r²SCAN+rVV10 predicts that the reaction O-H* + O-SiH(NMe2)2* → (O)2SiH(NMe2)* + HNMe2 (later ligand exchange; following O-H* + SiH(NMe2)3 → O-SiH(NMe2)2* + HNMe2; the grafted Si is bonded to one O of the surface) on hydroxylated monoclinic-phase HfO2(001) at 7.6 bridging OH per nm² (periodic cell with a 1.06 nm² cross section) has a saddle-point distance R(H···N) of the bond formed in the reaction of 2.53 Å, a saddle-point distance R(Si···O) of the bond formed in the reaction of 2.08 Å, a saddle-point distance R(O···H) of the bond broken in the reaction of 0.97 Å and a saddle-point distance R(Si···N) of the bond broken in the reaction of 1.75 Å. r²SCAN+rVV10 predicts that the reaction O-Co(iPr-amd)* + H2O → O-Co(OH)* + HiPr-amd (co-reactant's ligand exchange; following O-H* + Co(iPr-amd)2 → O-Co(iPr-amd)* + HiPr-amd; the grafted Co is bonded to one O and one OH of the surface; iPr-amd = N,N'-diisopropylacetamidinato) on α-cristobalite SiO2(101) with 4.9 single silanols per nm² (1.63 nm² cell) (remark: the reference surface isn't in its lowest form; the reference surface relaxed to a lower form) has a TS distance between the H and N atoms that become bonded of 1.44 Å, a TS distance between the Co and O atoms that become bonded of 2.00 Å, a transition-state interatomic distance of the O–H bond broken in the reaction of 1.11 Å, a R(Co-N) in the transition-state geometry, shorter of the two bonds broken of 1.97 Å, a R(Co-N) in the transition-state geometry, longer of the two bonds broken of 2.68 Å and a lower bound on the imaginary frequency of the transition state of 128 cm⁻¹. r²SCAN+rVV10 predicts that the reaction O-H* + O-Ta(NtBu)(NEt2)2* → (O)2Ta(NtBu)(NEt2)* + HNEt2 (later ligand exchange; following O-H* + Ta(NtBu)(NEt2)3 → O-Ta(NtBu)(NEt2)2* + HNEt2; the grafted Ta is bonded to one O and two OH of the surface) on hydroxylated α-Al2O3 (0001) with a bridging OH density of 15.3 nm⁻² (periodic cell with a 1.37 nm² cross section) has a saddle-point distance R(H···N) of the bond formed in the reaction of 1.26 Å, a saddle-point distance R(O···H) of the bond broken in the reaction of 1.25 Å, a saddle-point distance R(Ta···N) of the bond broken in the reaction of 2.16 Å and a lower bound on the imaginary frequency of the transition state of 577 cm⁻¹. r²SCAN+rVV10 gives the reaction O-H* + Ti(NMe2)4 → O-Ti(NMe2)3* + HNMe2 (first ligand exchange) on hydroxylated monoclinic ZrO2 (-111) with terminal OH, bridging OH and H2O densities of 2.3, 2.3 and 2.3 nm⁻² respectively (1.33 nm² slab cell) a TS distance between the H and N atoms that become bonded of 1.27 Å, a TS distance between the Ti and O atoms that become bonded of 3.39 Å, a transition-state interatomic distance of the O–H bond broken in the reaction of 1.22 Å, a transition-state interatomic distance of the Ti–N bond broken in the reaction of 2.06 Å and a lower bound on the imaginary frequency of the transition state of 543 cm⁻¹. r²SCAN+rVV10 gives the reaction O-H* + Hf(NMe2)4 → O-Hf(NMe2)3* + HNMe2 (first ligand exchange) on hydroxylated wurtzite ZnO(10-10), with 3.0 terminal OH, 3.0 bridging OH and 3.0 H2O per nm² (1.34 nm² cell) a TS distance between the H and N atoms that become bonded of 1.43 Å, a TS distance between the Hf and O atoms that become bonded of 2.19 Å, a transition-state interatomic distance of the O–H bond broken in the reaction of 1.12 Å, a transition-state interatomic distance of the Hf–N bond broken in the reaction of 2.17 Å and a lower bound on the imaginary frequency of the transition state of 138 cm⁻¹. r²SCAN+rVV10 gives the reaction O-H* + O-Zr(NEtMe)3* → (O)2Zr(NEtMe)2* + HNEtMe (later ligand exchange; following O-H* + Zr(NEtMe)4 → O-Zr(NEtMe)3* + HNEtMe; the grafted Zr is bonded to one O and one OH of the surface) on hydroxylated hexagonal La2O3(0001) with a surface OH concentration of 10.0 × 10¹⁴ cm⁻² (1.20 nm² slab cell) a TS distance between the H and N atoms that become bonded of 1.41 Å, a TS distance between the Zr and O atoms that become bonded of 2.23 Å, a transition-state interatomic distance of the O–H bond broken in the reaction of 1.15 Å, a transition-state interatomic distance of the Zr–N bond broken in the reaction of 2.39 Å and a lower bound on the imaginary frequency of the transition state of 780 cm⁻¹. r²SCAN+rVV10 predicts that the reaction N2H4 → NHNH2* + H* (dissociative adsorption) on Cu(100) surface, no adsorbates or surface termination groups (1.01 nm² slab cell) has a transition-state interatomic distance of the H–N bond broken in the reaction of 1.60 Å and a lower bound on the imaginary frequency of the transition state of 1018 cm⁻¹. r²SCAN+rVV10 predicts that the reaction N-H* + SiH(NMe2)3 → N-SiH(NMe2)2* + HNMe2 (first ligand exchange) on TiN(111), with a full layer of NH in the places of the next N (0.93 nm² cell) has a TS distance between the H and N atoms that become bonded of 1.05 Å, a TS distance between the Si and N atoms that become bonded of 2.48 Å, a transition-state interatomic distance of the N–H bond broken in the reaction of 2.12 Å, a transition-state interatomic distance of the Si–N bond broken in the reaction of 1.90 Å and a lower bound on the imaginary frequency of the transition state of 65 cm⁻¹.